Calculated properties

Task: estimate the RPBE on rescaled rev-vdW-DF2 geometries result for outward N diffusion at the mixed Si/Ti-terminated (131) surface of C54-TiSi₂ (axes a < b < c, the most weakly bound atom of an adsorbed layer of 5.4 N atoms/nm² (4 per cell), with the others left on the surface, from its most stable site up to 2.15 Å deep to that on the surface) (remark: not checked against measurements; metastable, as a structure with a displaced host atom lies lower; a lower route may have been missed; not the effective barrier, as the route passes a lower minimum that would trap the atom).
Answer: saddle-point energy relative to the initial site, ZPE not included 0.04 eV